First-principles data

Crystal	Space group	Case	Functional	Remark	Result
CaIrPb2	#63	+1% biaxial strain in the (001) plane	HSE06	-	calculated E_gap 0.0 eV
Sr3Ga2As4	#12	+1% uniaxial strain along [010], other dimensions held	PBEsol	-	mean density of states in a window of roughly ±0.2 eV centred on E_F 0.111 states/eV per atom; strain-induced change in total energy 0.619 meV/atom; uniaxial normal stress (compression negative) 0.884 GPa
Y2TaNbO8	#30	at 12 GPa	PBEsol	doubtful	hole effective mass (harmonic mean over directions) 3.509 m0
Ta2Mn3Co	#166	-	SevenNet-0 (machine-learned potential)	-	volume per atom 13 Å³/atom
MnAu2Ga	#225	on the lattice of MnRh2Ga	r2SCAN	-	net magnetic moment μ 1.0 Bohr magnetons per atom
Ba2BiTaO6	C2/m	-	HSE06	-	ΔH_f -2.6 eV/atom
La6GaPb2	#38	-	SevenNet-l3i5 (machine-learned potential)	doubtful: it relaxed to a cell whose proportions differ from the given one's by over 8%	G_H 8.57 GPa; Young's modulus E in the Hill approximation 23.97 GPa; Poisson's ratio (Hill) 0.398; polycrystalline longitudinal sound velocity 2.644 km/s; transverse elastic wave velocity in the polycrystal 1.089 km/s; Θ_D (elastic) 113.7 K
Pd5CuCd4	P4/mmm	-	PBEsol	doubtful	mean density of states in a window of roughly ±0.2 eV centred on E_F 0.267 states/eV per atom